Simulation summary

LDA (VWN) run on half-Heusler HfPtGe (remark: doubtful: the result may owe much to the strain of another method's geometry) finished: calculated band gap Eg = 1.09 eV
HSE06 hybrid DFT run on ordered AgScS1.5Se0.5 (C2, #5), biaxially strained by -2% in the (001) plane finished: calculated direct band gap = 3.062 eV
DFT (PBEsol) run on Fe3Cu (P63/mmc, #194) (remark: without LO-TO splitting) finished: top zone-centre optical mode = 319 1/cm
WC run on KTlI2 (R3m, #160), +4.5% uniaxial deformation along [11-20] finished: volume per atom = 42.7 Å³ per atom
DD-r2SCANH run on InScO3 (R3c, #161) finished: calculated band gap Eg = 5.16 eV
r2SCAN meta-GGA run on Cd4S3Te (Pmn21) finished: density = 5.067 g/cm^3, average distance from each atom to its closest neighbor = 2.582 Å, lattice parameter a = 8.552 Å, b = 7.402 Å, c = 6.973 Å, mean separation ⟨d⟩ between cadmium and its 4 closest neighbors = 2.622 Å
DFT-LDA run on Ga2Al2PBi3 (R3m, #160) finished: ΔEf = -0.02 eV atom⁻¹
PET-OMat-S (machine-learned potential) run on NbIrCo2 (P4/mmm) finished: minimum optical phonon frequency ω_min at the Γ point (imaginary modes negative) = 139.4 1/cm
GFN1-xTB (tight binding) run on Si2CGe (P63mc), -0.75% biaxial strain in the (0001) plane finished: volume per atom = 16.4 Å³ per atom
HSEsol+SOC run on Ca2AuGa3 (Cm, #8) finished: D(E) averaged from about 0.2 eV below to about 0.2 eV above EF = 0.332 states/eV per atom
r2SCAN meta-GGA run on Hf2Cr3Pt (R-3m, #166) finished: minimum optical phonon frequency ω_min at the Γ point (imaginary modes negative) = 96.96 1/cm
SevenNet-l3i5 (machine-learned potential) run on In2GaAl2As5 (I-4m2) finished: ΔEf = -0.35 eV atom⁻¹